Calculated properties

When Cd5BeSe4Te2 in No. 156 is calculated with PET-OMat-S+D3(BJ) (machine-learned potential), the lowest optical phonon at the zone centre (negative if imaginary) is 15.43 cm⁻¹.
When the Hf-Co-Cu-Au compound Hf6Co4Cu5Au in No. 38 (-1.6% [001] uniaxial strain) is calculated with CHGNet 0.3.0 (machine-learned potential), the volume is 16 Å³/atom.
When the Ir-Ag-Cu-Al compound Ir2AgCuAl2 in No. 99 (at the lattice parameters of Ir2NiCuAl2) is calculated with PBEsol, the density of states within about 0.4 eV of the Fermi level is 0.461 states/eV per atom.
When In3PAs2 in Cm is calculated with MS0 (remark: doubtful: it includes the strain energy of another functional's geometry), the energy relative to the Pm order with 44% unlike pairs is 1.384 meV/atom.
When Ta4Os2NiPdSn4 in I-4 is calculated with PBEsol, the mean electron mass is 0.65 m_e.
We ran rev-vdW-DF2 on Cu4STe3 in No. 99 and found that its density of states within about 0.2 eV of the Fermi level is 0.573 states/eV per atom.
When Fr2NiH4 (francium nickel hydride) in No. 139 is calculated with HLE17, the median energy of the optical transitions is 8.617 eV.
We ran PBEsol+DMFT on double perovskite Ba2LuRuO6 (initial symmetry R-3) (remark: not the ground state) and found that its largest lasting moment of a d shell in the paramagnet is 2.346 μB and its largest instantaneous moment of a d shell is 2.664 μB.